First-principles data

At the DFT (r2SCAN) level, CsO3 (cesium ozonide) in P21, no. 4 shows a mean distance d_avg of the 10 nearest atoms from the Cs site of 3.222 Å.